Computed values

1. monoclinic CaHf₂SeS₃ in Pm: r²SCAN formation energy -1.86 eV/atom
2. triclinic Zn₂(Se₂O₄)(SeO₃) in P1, gap: G0W0: the Bethe-Salpeter equation (on r²SCAN's bands) binding energy of the lowest singlet exciton by the Bethe-Salpeter equation 0.540 eV, height of the first bright exciton above the lowest singlet 0.000 meV, separation of the lowest singlet from the first that isn't dark 0.000 meV, total oscillator strength of the first bright exciton 1.98 per nm³, best-polarised oscillator strength of the first bright exciton 5.9 per nm³, height of the lowest singlet exciton above the lowest triplet 1453.7 meV
3. tetragonal Cs₄MoO₅ in I4: r²SCAN volume 23.3 Å³/atom
4. tetragonal Hf₂TaSi₂ in P4/mbm: GGA-PBEsol formation energy -0.85 eV/atom
5. monoclinic MgP₂O₆ in C2: r²SCAN calculated band gap 6.19 eV
6. KSi4(SeH)3Se7 in P-1: r²SCAN+rVV10 density 3.44 g/cm³, energy above competing phases 21 meV/atom
7. tetragonal Zn₂SeBr₂ in P4̄m2: a calculation of effective masses (r²SCAN on HSE06+D3's structure, without spin-orbit coupling) hole mass in the lightest direction 0.69 mₑ, holes' distance to the next band at their edge 0.00 eV, electrons' least distance to the next band, among the states near their edge 0.87 eV, holes' least distance to the next band, among the states near their edge 0.00 eV
8. monoclinic AlNb(CN₂)₄ in P2/c: r²SCAN+D4 calculated least direct gap 2.15 eV